According to LDA, tetragonal RbIn4I5 [I4/m] (+2.25% biaxial (001) strain at constant perpendicular cell length) has an energy relative to the unstrained cell of 6.225 meV/atom and a mean in-plane stress, positive in tension of 1.072 GPa.